formula & space group & case & functional & remark & result \\
\hline
CdSe & F-43m & extrinsic stacking fault on (111) & HSE06 on r²SCAN geometries & - & electron potential-energy step across the fault, towards the cation face 0.056 eV \\
Si-doped o-HfO$_{2}$ (Pca2₁) at 6.25% of the cation sites, with the dopants layered in successive adjacent cation planes perpendicular to b & - & unstressed, Hf$_{30}$Si$_{2}$O$_{64}$ simulation cell, uniform polarization switching through a tetragonal intermediate structure & r²SCAN+rVV10 & - & average anion displacement relative to the cations 0.450 Å; path-averaged effective charge of an anion -1.92 e \\
gaseous CoI & - & name: cobalt monoiodide & CCSD(T)//ωB97X-D3(BJ) & not checked against measurements; a ground state's spin is unsure & adiabatic electron affinity 1.55 eV \\
diamond cubic Si & - & C–Ni complex (C$_\text{Si}$–Ni$_\text{i}$), charge 0, Cs symmetry, atom: the defect's C, with 4 Si as neighbours & DFT-r2SCAN & further local modes may be missing & highest single-atom vibrational wavenumber with all other atoms frozen 569 cm⁻¹; middle principal Einstein frequency of the atom with the rest of the lattice held fixed 562 cm⁻¹; ν̃_E (softest axis, all other atoms fixed) 549 cm⁻¹ \\
bare α-Al2O3(0001) & - & ordered monolayer of the alcohol C4H10O (R-OH → RO* + H*, R = butyl, H* on a surface anion) & r²SCAN+rVV10 on rev-vdW-DF2 geometries & this kind of calculation missed its lab check; at one density or more, protons moved, so the layer isn't quite the equation's product; at one density or more, a surface atom has sunk, which raises the work function, and another form may be as low & grafting density σ with minimum energy per molecule (σ = 2.56, 3.41 or 5.11) 2.56 molecules/nm² \\
IrAl & Pm-3m & randomly placed Al atoms on Ir sites, 6.1 per 100 lattice sites, or 12% of the Ir sites, atoms at rest, averaged over directions & PBEsol + Kubo-Greenwood & not checked against measurements; over 15% unsure, as the sampled cells differ; the extrapolation to zero broadening is over 20% unsure; spin-orbit coupling, which is left out, would probably raise it & residual (zero-temperature) resistivity 92.7 uOhm cm; ratio of residual resistivity ρ$_{0}$ to defect content 15 μΩ cm per % of sites \\
LuNiAl & P-62m & r2SCAN structure & r²SCAN + Boltzmann transport with a constant mean free path & not checked against measurements & orbital MR (B ⊥ I, Bλ = 100 T nm, three-axis average) 2.6 %; orbital MR (B ⊥ I, Bλ = 1000 T nm, three-axis average) 56 %; three-axis-averaged longitudinal orbital magnetoresistance at Bλ = 100 T·nm 1.4 %; three-axis-averaged longitudinal orbital magnetoresistance at Bλ = 1000 T·nm 26 % \\
SiO$_{2}$(101) (α-cristobalite, 4.9 single silanols/nm²) & - & band of the O-H stretch of OH bonded to Si (one mode per cell) at the reacting site before the step O-SiH3* + H2O → O-SiH2(OH)* + H2 (earlier: SiH3(NiPr2) binds at O-H and loses NiPr2 as HNiPr2), in-plane cell area of 1.6 nm² & rev-vdW-DF2 & such values missed their lab check in r2SCAN+rVV10 & harm. freq. 3631 cm⁻¹ \\
bare W(110) & - & inhibitor layer of C6H6 (bound by C6H6 → C6H5* + ½ H2), 1.48 nm² cell & rev-vdW-DF2//r²SCAN+rVV10 & r2SCAN+rVV10 missed its lab check on layers' densities and losses & coverage at saturation, defined by site exhaustion or by further molecules gaining over 2.0 eV less than the first 2.7 molecules per nm² \\
gaseous GeF4(PH3) & - & name: tetrafluoro(phosphine)germanium & binary-encounter-Bethe (BEB) theory on Hartree-Fock orbitals with an ωB97M-V threshold & not checked against measurements & electron-impact ionisation rate coefficient for Maxwellian electrons at kT = 2 eV 5.3e-17 m³/s; electron-impact ionisation rate coefficient for Maxwellian electrons at kT = 3 eV 6.3e-16 m³/s; electron-impact ionisation rate coefficient for Maxwellian electrons at kT = 5 eV 6.1e-15 m³/s; electron-impact ionisation rate coefficient for Maxwellian electrons at kT = 10 eV 4.5e-14 m³/s \\
N dopant at the O site of amorphous In-Zn-O with cation ratio In:Zn = 5:1 & - & averaged over sites & DD-PBE0 & a learned potential made the glass; not checked against measurements, and a related check on crystals missed; a single hole may be bound too weakly & effective U parameter (correlation energy) -0.04 eV \\
amorphous InGaZnO4 & - & metal atom (of those within 4 Å) whose 1s level changes most at interstitial H (charge +1) & DFT-r2SCAN & such values missed their lab check; a learned potential made the glass; some sites include a lasting rearrangement of the glass & mean absolute ⁷¹Ga NQCC (C_Q) across 25 sites where that atom is Ga 17.4 MHz; minimum absolute ⁷¹Ga quadrupolar coupling constant C_Q among 25 sites where that atom is Ga 9.2 MHz; maximum absolute ⁷¹Ga quadrupolar coupling constant C_Q among 25 sites where that atom is Ga 30.4 MHz; 1σ spread of the ⁷¹Ga NQCC (C_Q, absolute value) across 25 Ga-occupied sites 5.2 MHz; size of the quadrupole coupling C_Q of ⁷¹Ga (mean over the 17 sites where it's bonded to 4 O) 17.5 MHz; size of the quadrupole coupling C_Q of ⁷¹Ga (mean over the 8 sites where it's bonded to 5 O) 17.1 MHz \\
gas-phase reaction MoO2Br2 + SiH3OSiOSiH3 → MoO2(SiBr(OSiH3)2)Br & - & second reactant: a molecular model of a twofold Si, which is a silylene; surface modeled: silica & r²SCAN-D4//ωB97X-D3(BJ) & not checked against measurements & 298 K enthalpy of the transition structure for elementary step 2 of 2 on the singlet PES relative to infinitely separated reactants -123.6 kJ/mol \\
BaAl$_{2}$Si$_{2}$ & Pnma & r2SCAN-optimized geometry with lattice parameters b < a < c & DFT-r2SCAN & its Fermi surface is small, so slight doping could change this greatly & resistivity–mean free path product for transport along a, constant-λ approximation 216 ×10⁻¹⁶ Ω m²; ρ₀λ product along b (constant mean free path approximation) 110 ×10⁻¹⁶ Ω m²; c-axis ρ₀λ figure of merit in the constant-mean-free-path approximation 420 ×10⁻¹⁶ Ω m²; ρ·λ (constant-MFP model, with ρ taken as 3/Tr σ) 186 ×10⁻¹⁶ Ω m² \\
Si-Si bond cleavage in Si(OH)$_{3}$-SiH$_{3}$ (a cluster model of silicon) by OH⁻ in aqueous solution & - & with 3 extra explicit water molecules and 1 M etchant, via an associative route & DLPNO-CCSD(T)/CBS//B3LYP-D4 plus ωB97M-V/SMD solvation & this method missed its lab check & G$_{rel}$ of the product complex (25 °C, reference: infinitely separated reactants) -119.7 kJ/mol \\
clean (111) surface of rhodium & - & S atom (bonded to 4 F, and to 2 Rh of the surface) of intact adsorbed SF4, surface concentration Γ = 1.01 nm⁻² & r²SCAN+rVV10 & - & shortest S–F bond 1.62 Å; S-F bond length (max) 1.79 Å; sulfur–rhodium bond distance to the surface 2.32 Å; height h above the top non-H atom of the adsorbate-free slab 2.0 Å \\
amorphous In-Ga-Zn oxide (In:Ga:Zn = 2:1:1) & - & O atom (bonded to 3 In and 1 Ga; 3.13 Å from the defect) at an O vacancy (charge 0; the missing O was bonded to 2 In and 1 Ga; nearest metals Ga at 1.6 Å, In at 1.7 Å, In at 2.2 Å, Zn at 3.8 Å and In at 3.9 Å) & LAK on r²SCAN geometries & such values missed their lab check; a learned potential made the glass & ¹⁷O quadrupolar coupling constant C_Q -2.06 MHz \\
amorphous In-Ga oxide (In:Ga = 1:2) & - & O atom (bonded to 1 In and 2 Ga at 1.85 to 2.12 Å), defect-free, quenched sample 1 & DFT-r2SCAN & such values missed their lab check; a learned potential made the glass & ¹⁷O quadrupolar coupling constant C_Q 4.49 MHz; EFG tensor asymmetry 0.18 \\
SiO2 on the polar faces of 4H-SiC & - & O dangling bond (backed by one Si) (charge 0; spin moment 1 μB; 3.3 Å into the amorphous SiO2 from the interface at the Si face (0001) of 4H-SiC; nearest its centre are O at 0.0 Å, Si at 1.7 Å and O at 2.6 Å) in a stack & PBEsol on HSE06 geometries & atoms' shifts narrowly missed their lab check; one small model of the interface & initial-state O 1s core-level shift (CLS) in binding energy due to the defect for a single atom at 3.7 Å from its centre (higher in value of 2 inequivalent sites there) -0.07 eV; defect-induced initial-state Si 2p CLS of a single atom at 3.8 Å from the centre of the defect -0.19 eV; defect-induced initial-state O 1s CLS of a single atom at 3.9 Å from the centre of the defect -0.05 eV \\
the reaction MoH2Cp2* → MoHCp2* + H* on Si-terminated tetragonal MoSi2(112) precovered with 15.7 Si per nm² & - & 1.65 nm² cell & harmonic transition-state theory on RPBE//rev-vdW-DF2 & the surface itself rearranges; the layer rearranges into a lower form than its reference; an adsorbed state may be short-lived; the barrier may be far too high, as the path may not begin at the reactant's lowest pose; the search may have missed a lower arrangement of the layer; the layer is metastable; may be too fast, as any rise to the separated fragments isn't counted & log10 of the rate constant of the forward reaction in s⁻¹ at 200 °C -1.2; log10 of the rate constant of the forward reaction in s⁻¹ at 300 °C 1.3; log10 of the rate constant of the forward reaction in s⁻¹ at 400 °C 3.0 \\
Mo-site-doped 2H-MoSe$_{2}$ (P63/mmc) with an atomic ratio Ta/(Mo + Ta) of 3.12% (5.0×10²⁰ cm⁻³) & - & layered bulk crystal, periodic neutral dopants, pristine r2SCAN+rVV10 cell, no SOC & TASK on r²SCAN+rVV10 geometries & the same calculation in HSE06 missed its lab check; the sampled k-points may miss some valleys & optical mass m$_{opt}$ with the acceptors replaced by host atoms and jellium at the same hole count 0.950 m₀; unscreened free-carrier plasma energy of the dopant-free host under p-type jellium doping to the same carrier concentration 0.856 eV \\
an O vacancy near the interface of amorphous HfO2 on amorphous SiO2 & - & 0.6 Å into the amorphous HfO2 from interface 2, total charge +1, reaction: H in the O vacancy → the vacancy + H on a nearby anion & DFT-HSE06 & one path at one site in one model; an end point may not be fully relaxed; the path dips below its start; the products have a lower arrangement; not checked against measurements & reaction energy, ΔE 1.88 eV \\
Al$_{7}$BN$_{8}$ & Cm & Al-site Y (Y$_\text{Al}$), ordered alloy, Wyckoff position 4b, coordinated by 4 N at an average distance of 1.90 Å & DFT-HSE06 & the carriers may be the host's own; a further charge may be stable & lowest value of q among the stable charge states -2 e \\
free-standing (001) slab of polar orthorhombic (Pca21) ZrO$_{2}$ with 6 cation layers & - & polar axis c, with 2 × (OH⁻ added on the positive face and H⁺ added on the negative face) per 27 Å² cell, faces named by its polarization as cut & LDA on r²SCAN+rVV10 geometries & not checked against measurements & E(parent bulk) − E(monoclinic P21/c bulk) 40.1 meV per cation \\